Computed values

With PET-OMAD-S (machine-learned potential), we obtain for BiCdSbSn (space group Cm) a maximum zone-centre vibrational frequency of the computational cell of 168.0 cm^-1.